Computed values

DFT-HSE06 gives substitutional H on the O site (H_O) in Bi₃Se₃O in P6₃/m (substituted fraction x = 1/4) (remark: doubtful) a density of states within about 0.4 eV of the Fermi energy of 0.335 states/eV per atom.
DFT-PBEsol predicts that a two-dimensional (2D) nanosheet of ZrS₂ (zirconium disulfide) has an EA of 5.34 eV.